DFT results

r2SCAN+U predicts that FeTa2S6 (P1) has a magnetic moment of 0.00 μB per atom.
revTPSS gives CaNi2As2 (I4/mmm) a magnetic moment of 0.00 μB per atom.
r2SCAN predicts that RaSi7P10 (P1) has a magnetic moment of 0.00 μB per atom.
r2SCAN gives Pm2RhSi3 (P6/mmm) (remark: 4f moments left out) a magnetic moment of 0.00 μB per atom.
r2SCAN gives Tm2In3 (P4/m) (remark: 4f moments left out) a magnetic moment of 0.00 μB per atom.
r2SCAN predicts that Co3Al2Ge2 (Immm) has a magnetic moment of 0.18 μB per atom.
r2SCAN predicts that CaPbF6 (Fm-3m) has a magnetic moment of 0.00 μB per atom.
r2SCAN predicts that AgAsSe (Pnma) has a magnetic moment of 0.00 μB per atom.
LAK predicts that Sr2CaP2 (Pnma) has a magnetic moment of 0.00 μB per atom.
r2SCAN gives Ni3VTe4 (P-43m) a magnetic moment of 0.30 μB per atom.
r2SCAN predicts that Nb4Fe4Si7 (I4/mmm) has a magnetic moment of 0.00 μB per atom.
r2SCAN predicts that Cs2Pt3S4 (Fmmm) has a magnetic moment of 0.00 μB per atom.